Calculated properties

* TcN [P63mc], no spin: r2SCAN meta-GGA shear modulus μ 80 GPa, modulus of elasticity 219 GPa